Simulation summary

crystal, symmetry, case, method, remark, result
La4GeP2Se, "P2/m, No. 10", "neutral interstitial La (La_i), 32-atom supercell", DFT-LDA, -, density of states within about 0.4 eV of the Fermi level 0.323 states/eV per atom
intermetallic PdPt3Cu4, "Im-3m, No. 229", -, r2SCAN+SOC, "doubtful: the average over energy may be far from the value at the Fermi level itself, and can even change the other way", density of states within about 0.4 eV of the Fermi level 1.053 states/eV per atom
Y2CuAl3, P3m1, -, HSE06 hybrid DFT, -, density of states within about 0.4 eV of the Fermi level 0.343 states/eV per atom
TaMoS2Se2, "Pmc2_1, No. 26", -, SG4, -, density of states within about 0.4 eV of the Fermi level 0.516 states/eV per atom
Ti2SiGe3, "C222, No. 21", -, r2SCAN meta-GGA, -, density of states within about 0.4 eV of the Fermi level 0.363 states/eV per atom
Zr3AlN2, P63/mmc, "Hf substituting for Zr (6-fold site), 1 in 24", DFT (PBEsol), -, density of states within about 0.4 eV of the Fermi level 0.452 states/eV per atom
intermetallic Y6RuIn2, "P31m, No. 157", "Sn atom occupying an In lattice site (Sn_In), sublattice concentration 1/6", TM, -, density of states within about 0.4 eV of the Fermi level 1.078 states/eV per atom
ScZrPSe, R3m, "neutral Se vacancy, 52-atom cell", HSE06 hybrid DFT, -, density of states within about 0.4 eV of the Fermi level 0.291 states/eV per atom
intermetallic Ca3YAl8, "P3m1, No. 156", "Ti atom occupying a Ca lattice site (Ti_Ca) (next to 12 Al and 4 Ca), sublattice concentration 1/9", EV93, -, density of states within about 0.4 eV of the Fermi level 0.534 states/eV per atom
intermetallic Ni4MnFe3, "I4/mmm, No. 139", -, mBEEF, -, density of states within about 0.4 eV of the Fermi level 0.706 states/eV per atom; spin polarisation near the Fermi level -50.41 %; largest spin moment on one atom 3.397 μB
hafnium zirconium titanium nitride (Hf2ZrTiN4), "P4mm, No. 99", -, r2SCAN-L, -, density of states within about 0.4 eV of the Fermi level 0.376 states/eV per atom
intermetallic W5Ta4, "I4/mmm, No. 139", -, OFR2, -, density of states within about 0.4 eV of the Fermi level 0.658 states/eV per atom